Simulation summary

## monoclinic La₆FeAu₂ [P2₁/c]
r2SCAN results
mean atoms-in-molecules (AIM) charge on La: 0.89 e
mean atoms-in-molecules (AIM) charge on Fe: -1.46 e
mean atoms-in-molecules (AIM) charge on Au: -1.95 e

## rhombohedral Y₂FeCo [R3m]
r2SCAN+rVV10 results
mean atoms-in-molecules (AIM) charge on Y: 1.11 e
mean atoms-in-molecules (AIM) charge on Fe: -0.90 e
mean atoms-in-molecules (AIM) charge on Co: -1.31 e

## tetragonal CsRb(N₃)₂ [I422]
r2SCAN results
mean atoms-in-molecules (AIM) charge on Cs: 0.87 e
mean atoms-in-molecules (AIM) charge on Rb: 0.88 e
mean atoms-in-molecules (AIM) charge on N: -0.29 e

## cubic In₂GeF₆ [Fm3̄m]
r2SCAN results
mean atoms-in-molecules (AIM) charge on In: 0.97 e
mean atoms-in-molecules (AIM) charge on Ge: 2.77 e
mean atoms-in-molecules (AIM) charge on F: -0.78 e

## Ag2SnTe3 [Cc]
r2SCAN+rVV10 results
mean atoms-in-molecules (AIM) charge on Ag: 0.13 e
mean atoms-in-molecules (AIM) charge on Sn: 0.79 e
mean atoms-in-molecules (AIM) charge on Te: -0.35 e

## In2HfI6 [R-3]
r2SCAN+rVV10 results
mean atoms-in-molecules (AIM) charge on In: 0.68 e
mean atoms-in-molecules (AIM) charge on Hf: 2.06 e
mean atoms-in-molecules (AIM) charge on I: -0.57 e

## tetragonal K₂AgAsO₄ [I4̄]
r2SCAN results
mean atoms-in-molecules (AIM) charge on K: 0.86 e
mean atoms-in-molecules (AIM) charge on Ag: 0.62 e
mean atoms-in-molecules (AIM) charge on As: 2.75 e
mean atoms-in-molecules (AIM) charge on O: -1.27 e

## triclinic CuTiPS₅ [P1̄]
r2SCAN+rVV10 results
mean atoms-in-molecules (AIM) charge on Cu: 0.53 e
mean atoms-in-molecules (AIM) charge on Ti: 1.81 e
mean atoms-in-molecules (AIM) charge on P: 1.60 e
mean atoms-in-molecules (AIM) charge on S: -0.79 e

## orthorhombic Au₂In₂Bi [Cmc2₁]
r2SCAN results
mean atoms-in-molecules (AIM) charge on Au: -0.72 e
mean atoms-in-molecules (AIM) charge on In: 0.55 e
mean atoms-in-molecules (AIM) charge on Bi: 0.33 e

## monoclinic Ta₂Cr₄Zn₃C₃ [C2/c]
r2SCAN results
mean atoms-in-molecules (AIM) charge on Ta: 1.46 e
mean atoms-in-molecules (AIM) charge on Cr: 0.89 e
mean atoms-in-molecules (AIM) charge on Zn: -0.45 e
mean atoms-in-molecules (AIM) charge on C: -1.72 e

## monoclinic Y₆ZnTe₃Se₂ [C2/m]
r2SCAN+rVV10 results
mean atoms-in-molecules (AIM) charge on Y: 1.66 e
mean atoms-in-molecules (AIM) charge on Zn: -2.32 e
mean atoms-in-molecules (AIM) charge on Te: -1.48 e
mean atoms-in-molecules (AIM) charge on Se: -1.61 e

## YPdGa2Al [I-4m2]
r2SCAN results
mean atoms-in-molecules (AIM) charge on Y: 1.68 e
mean atoms-in-molecules (AIM) charge on Pd: -1.11 e
mean atoms-in-molecules (AIM) charge on Ga: -1.02 e
mean atoms-in-molecules (AIM) charge on Al: 1.48 e

## Cs2Ag2SrI6 [C2/m]
r2SCAN+rVV10 results
mean atoms-in-molecules (AIM) charge on Cs: 0.85 e
mean atoms-in-molecules (AIM) charge on Ag: 0.32 e
mean atoms-in-molecules (AIM) charge on Sr: 1.53 e
mean atoms-in-molecules (AIM) charge on I: -0.65 e

## monoclinic Rb₂ZrSi₂O₇ [P2₁/m]
r2SCAN results
mean atoms-in-molecules (AIM) charge on Rb: 0.87 e
mean atoms-in-molecules (AIM) charge on Zr: 2.78 e
mean atoms-in-molecules (AIM) charge on Si: 3.32 e
mean atoms-in-molecules (AIM) charge on O: -1.59 e

## orthorhombic BaNi₅P₃ [Cmcm]
r2SCAN results
mean atoms-in-molecules (AIM) charge on Ba: 1.24 e
mean atoms-in-molecules (AIM) charge on Ni: 0.12 e
mean atoms-in-molecules (AIM) charge on P: -0.61 e

## trigonal RbCaUI₆ [P3̄1c]
r2SCAN+U results
mean atoms-in-molecules (AIM) charge on Rb: 0.86 e
mean atoms-in-molecules (AIM) charge on Ca: 1.54 e
mean atoms-in-molecules (AIM) charge on U: 1.90 e
mean atoms-in-molecules (AIM) charge on I: -0.72 e

## monoclinic Ti₂Nb₄C₃As₃ [C2/c]
r2SCAN results
mean atoms-in-molecules (AIM) charge on Ti: 1.57 e
mean atoms-in-molecules (AIM) charge on Nb: 1.51 e
mean atoms-in-molecules (AIM) charge on C: -1.91 e
mean atoms-in-molecules (AIM) charge on As: -1.15 e

## rhombohedral Cs₈Au₄Br₃Cl [R3̄m]
r2SCAN+rVV10 results
mean atoms-in-molecules (AIM) charge on Cs: 0.81 e
mean atoms-in-molecules (AIM) charge on Au: -0.78 e
mean atoms-in-molecules (AIM) charge on Br: -0.83 e
mean atoms-in-molecules (AIM) charge on Cl: -0.86 e

## Zr3PdAl3Si2 [P-62m]
r2SCAN results
mean atoms-in-molecules (AIM) charge on Zr: 1.37 e
mean atoms-in-molecules (AIM) charge on Pd: -3.12 e
mean atoms-in-molecules (AIM) charge on Al: 1.33 e
mean atoms-in-molecules (AIM) charge on Si: -2.48 e

## orthorhombic NpCoC₂ [Amm2]
r2SCAN results
mean atoms-in-molecules (AIM) charge on Np: 1.72 e
mean atoms-in-molecules (AIM) charge on Co: 0.19 e
mean atoms-in-molecules (AIM) charge on C: -0.95 e

## YTaPt2Sn2 [Pmn21]
r2SCAN results
mean atoms-in-molecules (AIM) charge on Y: 1.73 e
mean atoms-in-molecules (AIM) charge on Ta: 1.56 e
mean atoms-in-molecules (AIM) charge on Pt: -1.82 e
mean atoms-in-molecules (AIM) charge on Sn: 0.17 e

## tetragonal Mg₂IrPd [P4/mmm]
r2SCAN results
mean atoms-in-molecules (AIM) charge on Mg: 1.60 e
mean atoms-in-molecules (AIM) charge on Ir: -1.97 e
mean atoms-in-molecules (AIM) charge on Pd: -1.24 e

## tetragonal Bi₂Cu₂ScO₄S₂ [I4/mmm]
r2SCAN+rVV10 results
mean atoms-in-molecules (AIM) charge on Bi: 1.85 e
mean atoms-in-molecules (AIM) charge on Cu: 0.54 e
mean atoms-in-molecules (AIM) charge on Sc: 2.17 e
mean atoms-in-molecules (AIM) charge on O: -1.29 e
mean atoms-in-molecules (AIM) charge on S: -0.90 e

## cubic Cs₄(O₂)₆Cl [Im3̄]
r2SCAN results
mean atoms-in-molecules (AIM) charge on Cs: 0.91 e
mean atoms-in-molecules (AIM) charge on Cl: -0.87 e
mean atoms-in-molecules (AIM) charge on O: -0.23 e